| crystal | space group | case | theory | remark | result |
|---|---|---|---|---|---|
| zinc-blende SiGe | F-43m | interstitial Co, an ordered alloy, in its lowest form at each charge | DD-r2SCAN | the spin is unsure; not checked against measurements | transition level above valence band (+1/0) 0.92 eV; pressure coefficient of the transition level's height above the valence band (+1/0) -2 meV/GPa; pressure coefficient of the transition level's depth below the conduction band (+1/0) -15 meV/GPa |
| near-interfacial V_Si center in a Si3N4-on-Si(001) stack | - | Si side of interface 2, 2.5 Å in, site bound to 4 Si | HISS | one site in one model; includes a wider rearrangement of the stack; not converged with the cell's size; the same calculation in HSE06 missed its lab check | transition level above valence band of Si (0/-1) 1.38 eV |
| amorphous SiO2 with 4.1 OH per nm² | - | reaction O-H* + HfCp2Me2 → O-Hf(C5H5)Me2* + CpH (HfCp2Me2 = bis(cyclopentadienyl)dimethylhafnium), 1.45 nm² cell | optB88-vdW//r2SCAN+rVV10 | r2SCAN+rVV10 missed its lab check on barriers; one patch of a glass that a learned potential made; the saddle may be that of another motion; the slab has a lower form | activation barrier (from the adsorbed state) 1.61 eV; transition-state energy (relative to the separated reactants) 0.18 eV |
| fifth intermediate in the aqueous cleavage of the Si-N bond of Si(NH2)2(OH)-NHSiH3 (a cluster model of silicon nitride) by water (helped by H3PO4) | - | 3 further explicit waters, etchant at 1 mol/L, associative path; at this point: adduct | ωB97M-V/SMD//B3LYP-D4 | - | Si-N Wiberg bond order (bond to the leaving group) 0.80; intrinsic atomic orbital charge on the central Si 1.79 e; intrinsic atomic orbital charge on the leaving N -1.18 e |
| short-circuited capacitor of tetragonal P4mm PbTiO3(001) with Rh-terminated RhAl(001) electrodes | - | 17 cation planes thick, ending in PbO, CsCl-type RhAl strained to fit the film, abrupt single-domain model, at the interface that the polarization points toward | r2SCAN+rVV10 | not checked against measurements; the electrode is strained by up to 7.8% | distance from the film's outermost cations to the electrode's first plane 2.59 Å; buckling of the electrode's first plane 0.08 Å; Bader charge of the nearer half of the electrode -1.51 e/nm²; mean Bader charge of the film's outermost O -1.16 e; greatest height of the film's O beyond its outermost cations -0.44 Å |
| O_S point defect in suspended monolayer 1T-PtS2 | - | - | r2SCAN+rVV10 | - | most stable charge with Fermi level in mid gap 0.00 e |
| O-deficient site (V_O) with added H close to the a-HfO2/a-InGa3Zn2O8 interface | - | 0.2 Å from interface 1 on the amorphous HfO2 side | HISS | one site in one model; one charge is only metastable; the glass itself may hold the carrier; the passivant doesn't stay bonded at the defect; its depth differs with its charge; the same calculation in HSE06 missed its lab check | transition level above valence band of amorphous InGa3Zn2O8 (+3/+1) 4.36 eV |
| amorphous In-Ga-O with In:Ga = 1:5 | - | In atom (bonded to 5 O; 3.50 Å from the defect) at an O vacancy (charge 0; the missing O was bonded to 4 Ga; nearest metals Ga at 1.3 Å, Ga at 1.6 Å, Ga at 2.3 Å, Ga at 2.3 Å and Ga at 3.4 Å) | HSE06 on r2SCAN geometries | such values missed their lab check, which had only other elements; a learned potential made the glass | quadrupole coupling C_Q of ¹¹⁵In 336 MHz |
| gaseous Si(SiMe3)Cl3 | - | name: trichloro(trimethylsilyl)silane | ωB97M-V//ωB97X-D3(BJ) | - | Si 3p share of the extra electron's orbital in the relaxed anion 40 %; Cl 3p share of the extra electron's orbital in the relaxed anion 32 %; Si 3s share of the extra electron's orbital in the relaxed anion 20 %; root-mean-square radius of the extra electron's orbital in the relaxed anion 2.1 Å |
| gaseous [BMe2(SMe)]2 | - | - | PBE0-D3(BJ) | - | dipole moment 2.89 D; HOMO energy -7.09 eV; calculated HOMO-LUMO gap 6.66 eV; zero-point energy 622.5 kJ/mol; standard entropy at 298 K 493 J/(mol K); harmonic wavenumber of the strongest infrared band 1018 cm-1 |
| the gas-phase reaction TiEt4 + HF → TiEt3F + C2H6 | - | - | transition-state theory on PBE0-D3(BJ)//ωB97M-V | not checked against measurements; the reactants first form a complex; the barrier from the reactants' complex may be much higher | log10 of the rate per molecule in s⁻¹ under 100 Pa of the co-reactant (200 °C) 3.1; log10 of the rate per molecule in s⁻¹ under 100 Pa of the co-reactant (300 °C) 2.9; log10 of the rate per molecule in s⁻¹ under 100 Pa of the co-reactant (400 °C) 2.8 |
| N_O in amorphous In-Ga oxide (In:Ga = 1:1) | - | at an O site originally bonded to Ga at 1.82 Å, In at 2.03 Å, Ga at 2.11 Å | DD-PBE0 | a learned potential made the glass; not checked against measurements, and a related check on crystals missed; a single hole may be bound too weakly; one site in one model; includes a lasting rearrangement of the glass | transition level below conduction band (+1/0) 0.95 eV; transition level below conduction band (0/-1) 1.37 eV; transition level above valence band (+1/0) 2.76 eV; transition level above valence band (0/-1) 2.34 eV |
| amorphous In-Zn-O with In:Zn = 1:1 | - | In atom (bonded to 5 O at 2.05 to 2.45 Å), defect-free quenched configuration #2 | HSE06 on r2SCAN geometries | such values missed their lab check, which had only other elements; a learned potential made the glass; the sign means little, as η is near 1 | quadrupole coupling C_Q of ¹¹⁵In 236 MHz |
| gaseous HfCl3 | - | 10 Pa in a N2 background of 100 Pa | unimolecular rate theory on r2SCAN-D4//PBE0-D3(BJ) | the same calculation in ωB97M-V missed its lab check on main-group rates | log10 of an upper bound on the total one-step unimolecular decomposition rate in s⁻¹ (100 °C) -58.2; log10 of an upper bound on the total one-step unimolecular decomposition rate in s⁻¹ (200 °C) -43.1; log10 of an upper bound on the total one-step unimolecular decomposition rate in s⁻¹ (300 °C) -33.3; log10 of an upper bound on the total one-step unimolecular decomposition rate in s⁻¹ (400 °C) -26.5 |
| 2×1-reconstructed Si(100) with both atoms of each dimer terminated by one Cl apiece | - | reaction MoO2Cl2 → MoO2Cl2(Cl)* (in which the surface's Si-Cl bond parts, with what it took from the surface in brackets), 1.18 nm² slab cell, gas phase at 10 Pa | transition-state theory on rev-vdW-DF2//r2SCAN+rVV10 | this method missed its lab check on sticking probabilities | Arrhenius activation energy of the reaction from the adsorbed state (250 °C) 0.47 eV; log10 of the rate constant of the reaction from the adsorbed state in s⁻¹ (250 °C) 6.4; log10 of the reverse rate constant in s⁻¹ (250 °C) 7.0; log10 of the forward rate per site in s⁻¹, ignoring the reverse reaction (250 °C) -4.1 |
| clean C54 TiSi2(001) surface | - | O atom (bonded to 2 Si and Ti of the surface) of reacted O2 (split into 2 × O (on Si and Ti)), θ = 0.64 nm⁻² | RPBE ΔSCF on r2SCAN+rVV10 geometries | its lab check passed, but had no case like this; the thin slab distorts; the surface is metastable, as it has a lower form; other products may be lower | core-level O 1s binding energy (from the Fermi level, calibrated to one measured line) 531.34 eV |
| SiBr2 on Si-terminated tetragonal MoSi2(112) | - | - | detailed balance with unit sticking on rev-vdW-DF2 | this method missed its lab check on binding energies | log10 of the desorption rate constant in s⁻¹ (200 °C) -5.4; log10 of the desorption rate constant in s⁻¹ (300 °C) -1.5; log10 of the desorption rate constant in s⁻¹ (400 °C) 1.2 |
| Cu(111) (clean surface) | - | ordered monolayer of the alcohol C8H18O (R-OH → RO* + ½ H2, R = octyl), molecules packed at 3.64 per nm², 1 to a cell | rev-vdW-DF2 | this kind of calculation missed its lab check | monolayer thickness (from the uncoated surface's top atom to the molecules', not counting H) 8.4 Å |
| amorphous In-Ga-O with In:Ga = 3:1 | - | O atom (of a hydroxyl; neighbours Ga at 1.91 Å (which has 5 O), Ga at 1.95 Å (5 O); H at 0.978 Å; 0.98 Å from the defect) at interstitial H (charge +1; as a hydroxyl; nearest metals Ga at 2.4 Å, In at 2.5 Å, Ga at 2.5 Å, In at 2.6 Å and In at 3.3 Å) | r2SCAN with half a core hole | such values missed their lab check; a learned potential made the glass | shift of the onset of the O K-edge absorption (relative to the same atom without the defect) 2.40 eV; shift of the centroid of the O K-edge absorption (relative to the same atom without the defect) 1.63 eV |
| amorphous InGaZnO_x (In/Ga/Zn molar ratio 5/1/6) | - | O atom (bonded to 2 In and 2 Zn; to 2 In and 1 Zn without the defect; 2.57 Å from the defect) at interstitial H (charge -1; as H on metal; nearest metals In at 1.9 Å, Zn at 1.9 Å, Zn at 3.0 Å, In at 3.1 Å and In at 3.3 Å) | r2SCAN | such values missed their lab check; a learned potential made the glass; usually not the lowest form at this charge | quadrupole coupling C_Q of ¹⁷O 3.45 MHz; field-gradient asymmetry η 0.75 |
| (0001) surface of β-Si3N4 with 6.0 OH and 6.0 NH groups per square nanometre | - | H2 adsorbed on a full inhibitor layer of bis(dimethylamino)dimethylsilane (bound by SiMe2(NMe2)2 + H* → SiC4H12N* + C2H7N; 2.0 per nm²), 1.50 nm² of surface per supercell | rev-vdW-DF2//r2SCAN+rVV10 | r2SCAN+rVV10 missed its lab check on layers' densities and losses; the slab has a lower form | molecular adsorption energy (negative if bound) -0.04 eV |
| Pca21-phase HfO2 in which Ce fills adjacent cation planes normal to b in turn, on 6.25% of the cation sites | - | uniform switching with interconversion of polar and spacer layers, Hf30Ce2O64 supercell, no external stress | r2SCAN+rVV10 | another path to the same state is lower | volume per cation site (at the transition state) 35.70 Å³; calculated band gap (at the transition state) 2.6 eV |
| third intermediate in the aqueous cleavage of the Si-O bond of Si(OSiH3)F2-OSiH3 (a cluster model of SiO2) by water | - | 3 further explicit waters, in pure water, associative path; at this point: adduct | ωB97M-V/SMD//B3LYP-D4 | - | Si-O Wiberg bond order (bond to the leaving group) 0.41; intrinsic atomic orbital charge on the central Si 1.98 e; intrinsic atomic orbital charge on the leaving O -0.85 e |
| Σ5 (430)/(100)[001] asymmetric tilt grain boundary in rock-salt TiN | - | - | r2SCAN | not checked against measurements | work of separation to the crystal's plain, relaxed faces 2.12 J/m²; work of cleaving the perfect crystal on the boundary's planes 4.17 J/m² |